Calculated properties

LDA gives the (101) surface of La2PdO2 in I4/mmm (11.3 Å film) (remark: doubtful: it includes the strain energy of another functional's geometry) a γ_surf of 0.66 J m⁻². SevenNet-l3i5 (machine-learned potential) gives the (010) facet of Ca1 Pt1 Si1 in Pnma (thickness t = 6.5 Å) a γ_surf of 0.81 J m⁻². HISS predicts that the (100) facet of O1 Sr1 Te1 Zn1 in Cmc2₁ (thickness t = 4.2 Å) (remark: doubtful: it includes the strain energy of another functional's geometry) has a γ_surf of 0.49 J m⁻². r2SCAN+rVV10 gives the (11-20) surface of Ni2CuAl2 in P3m1 (7.9 Å film) a γ_surf of 1.94 J m⁻². LDA gives the (110) surface of YScZnIn in F-43m (5.0 Å film) (remark: doubtful: it includes the strain energy of another functional's geometry) a γ_surf of 1.30 J m⁻². HSE06 predicts that the (110) surface of Ag2HgGeS2Se2 in Fmm2 (8.6 Å film) has a γ_surf of 0.44 J m⁻². r2SCAN predicts that the (100) surface of KHS in Cmcm (4.6 Å film) has a γ_surf of 0.20 J m⁻². PBEsol gives the (100) surface of TiPSe in Immm (10.0 Å film) a γ_surf of 1.40 J m⁻². When TiO2 (anatase, I41/amd) is measured, the mean surface energy is 0.7 J/m². SevenNet-l3i5+D3(BJ) (machine-learned potential) gives the (101) surface of anatase TiO2 in I41/amd (14.0 Å film) a γ_surf of 0.81 J m⁻². MACE-MPA-0 (machine-learned potential) gives the (101) facet of Al2 Ba1 Te4 in P4/nbm (thickness t = 5.2 Å) a γ_surf of 0.18 J m⁻². PBEsol predicts that the (112̄0) facet of Al1 As5 B2 Ga2 in R3m (thickness t = 7.5 Å) has a γ_surf of 0.56 J m⁻². HSE06 predicts that the (110) facet of Nb1 Ta4 W1 in P4/mmm (thickness t = 9.2 Å) (remark: doubtful: it includes the strain energy of another functional's geometry) has a γ_surf of 2.64 J m⁻². HSE06 gives the (112̄0) facet of Co2 Cu1 Ni1 in R3m (thickness t = 7.4 Å) (remark: doubtful: it includes the strain energy of another functional's geometry) a γ_surf of 1.52 J m⁻². HISS gives the (010) surface of Y6RhZn5 in Cmmm (7.4 Å film) (remark: doubtful: it includes the strain energy of another functional's geometry) a γ_surf of 1.25 J m⁻². rev-vdW-DF2 predicts that the (101) facet of Nb4 Pd1 Ta5 in P4/mmm (thickness t = 12.8 Å) (remark: doubtful: it includes the strain energy of another functional's geometry) has a γ_surf of 2.79 J m⁻². r2SCAN gives the (001) facet of Ag1 In1 Ti1 in C2/m (thickness t = 9.6 Å) (remark: doubtful: a label or description may not fit the structure that was computed) a γ_surf of 1.11 J m⁻². r2SCAN gives the (110) surface of GdCu2In in Fm-3m (7.0 Å film) (remark: doubtful: it includes the strain energy of another functional's geometry) a γ_surf of 1.23 J m⁻². MACE-MPA-0 (machine-learned potential) gives the (11-20) surface of TaNb2VN4 in P3m1 (7.2 Å film) a γ_surf of 2.18 J m⁻². PET-OMAD-S (machine-learned potential) gives the (110) facet of Ag1 Sr5 Zn4 in P4/mmm (thickness t = 10.7 Å) a γ_surf of 0.46 J m⁻². PET-MAD-S 1.6 (machine-learned potential) gives the (112̄0) facet of lithium hexafluorozirconate (Li₂ZrF₆) in P3̄1m (thickness t = 10.0 Å) a γ_surf of 0.75 J m⁻². PET-OMat-S (machine-learned potential) predicts that the (110) surface of Ba8Mg in I4/mmm (10.1 Å film) has a γ_surf of 0.19 J m⁻². r2SCAN predicts that the (101) facet of Al3 Co1 Ru2 in P4/mmm (thickness t = 5.6 Å) (remark: doubtful: it includes the strain energy of another functional's geometry) has a γ_surf of 2.81 J m⁻². LDA predicts that the (110) facet of Heusler UNi₂In (thickness t = 4.5 Å) has a γ_surf of 1.61 J m⁻². SCAN+rVV10 predicts that the (110) facet of In1 Ir1 Mg1 Zr1 in F4̄3m (thickness t = 4.6 Å) (remark: doubtful: it includes the strain energy of another functional's geometry) has a γ_surf of 1.68 J m⁻².